PBE predicts that TiLaO2Te (No. 123) has a magnetic moment of 0.03 Bohr magnetons per atom.
r2SCAN predicts that Mn4NaF13 (No. 82) has a magnetic moment of 0.89 Bohr magnetons per atom.
rSCAN predicts that CoFeGeSi (No. 4) (+1.5% (001) biaxial strain) has a magnetic moment of 0.30 Bohr magnetons per atom.
r2SCAN predicts that NiCoFe2 (No. 123) has a magnetic moment of 2.17 Bohr magnetons per atom.
LDA gives NiMgS2 (No. 227) (lattice parameters set to MnNiS2 values) (remark: doubtful) a magnetic moment of 0.11 Bohr magnetons per atom.
PBE predicts that Cu2NiSe3 (P-6m2) has a magnetic moment of 0.10 Bohr magnetons per atom.
LDA predicts that MnCuRbN2 (No. 115) (under 4.5 GPa) has a magnetic moment of 0.50 Bohr magnetons per atom.
LAK predicts that GdN (Fm-3m) has a magnetic moment of 3.50 Bohr magnetons per atom. Experiment gives it a saturation moment per atom of 3.5 μB.
PBEsol predicts that Pt2Pd3Fe5 (No. 166) has a magnetic moment of 1.72 Bohr magnetons per atom.
vdW-DF-cx predicts that CoRu (Cmmm) (at 6 GPa) has a magnetic moment of 0.99 Bohr magnetons per atom.
PBE predicts that Pt2MnSe3 (P-3m1) (on the lattice of Pt2HgSe3) has a magnetic moment of 0.79 Bohr magnetons per atom.
r2SCAN predicts that RhVBa3O6 (No. 15) has a magnetic moment of 0.18 Bohr magnetons per atom.